crystal & case & functional & remark & result \\
\hline
amorphous Ga2O3 & Ga atom (bonded to 5 O; 2.48 Å from the defect) at interstitial H (charge -1; as a hydroxyl; nearest metals Ga at 2.5 Å, Ga at 2.5 Å, Ga at 2.7 Å, Ga at 2.9 Å and Ga at 3.1 Å) & HSE06 on r²SCAN geometries & such values missed their lab check; a learned potential made the glass; metals trap two of the electrons & ⁷¹Ga QCC (C_Q) -6.2 MHz \\
Ga-Zn-O in the amorphous phase (Ga:Zn at. ratio 5:1) & Ga atom (bonded to 4 O; 3.94 Å from the defect) at interstitial H (charge -1; as H on metal; nearest metals Zn at 1.6 Å, Ga at 1.7 Å, Ga at 3.0 Å, Ga at 3.1 Å and Ga at 3.6 Å) & HSE06 on r²SCAN geometries & such values missed their lab check; a learned potential made the glass; usually not the lowest form at this charge & ⁷¹Ga QCC (C_Q) 14.0 MHz \\
In-Ga-O in the amorphous phase (In:Ga at. ratio 1:5) & Ga atom (with a share of the trapped electrons; neighbours O at 1.89, 1.90 and 2.03 Å; nearest metal In at 2.62 Å; 2.48 Å from the defect) at interstitial H (charge -1; as a hydroxyl; nearest metals Ga at 2.5 Å, Ga at 2.5 Å, Ga at 2.6 Å, Ga at 2.6 Å and Ga at 3.0 Å) & HSE06 on r²SCAN geometries & such values missed their lab check; a learned potential made the glass; metals trap two of the electrons, and in HSE06 such forms are almost never as stable as charge +1 & ⁷¹Ga QCC (C_Q) 25.8 MHz; electric-field-gradient (EFG) asymmetry η 0.86 \\